Crystal & Space group & Functional & Result \\
\hline
tetragonal BaNd2CoS5 & I4/mcm, No. 140 & DFT (r2SCAN) & energy separation to the next valence band of the same spin 0.19 eV \\
orthorhombic BaSrAg5Al5 & Amm2, No. 38 & DFT (r2SCAN) & volume 21.7 Å3/atom \\
trigonal CsYMnI6 & P312, No. 149 & r2SCAN+U+rVV10 shifted to the HSE06 gap & energy at which direct absorption first reaches 1 per micrometre 3.97 eV; calculated onset energy in excess of the band gap Eg 0.11 eV; energy at which direct absorption first reaches 10 per micrometre 4.41 eV; linear absorption coefficient (direct transitions, 589 nm) 0.00 per μm; photovoltaic efficiency limit of a 0.5 μm film from direct optical transitions 0.1 % \\
Pd2RhSi & Fmmm & DFT (r2SCAN) & spectral width of the hyperbolic regime 0.00 eV; ⟨ε2^inter⟩ (800–2500 nm) 39 \\
tetragonal YMg2Ga9 & P4/mmm, No. 123 & DFT (r2SCAN) & resistivity–mean free path product along the worst axis 11.3 ×10⁻¹⁶ Ω m² \\
monoclinic BaZrWN4 & P21/m, No. 11 & DFT (r2SCAN) & hole effective mass along the b axis 0.61 mₑ; valence-band hole effective mass at an angle of 20° to a 6.1 mₑ; mh* (20° from c*) 31 mₑ \\
triclinic AuS2Cl2 & P-1, No. 2 & r2SCAN+rVV10 & effective mass of holes at an angle of 14° to [011] 0.33 mₑ; effective mass of holes at an angle of 22° to [1−11] 2.9 mₑ; mh* (12° from a*) 4.3 mₑ \\
RbAg2AsO4 & I-42m & DFT (r2SCAN) & average Bader volume of Rb 22.3 Å^3; average Bader volume of Ag 20.1 Å^3; average Bader volume of As 7.9 Å^3; average Bader volume of O 14.2 Å^3 \\